Calculated properties

HfZrW3Ti3Si8 [Pmm2, No. 25] by GGA-PBE (remark: doubtful: the cell and its end members may not have kept one structure) -> energy of mixing from Zr2W3Ti3Si8 and Hf2W3Ti3Si8 in the Pmm2 structure -0.852 meV/atom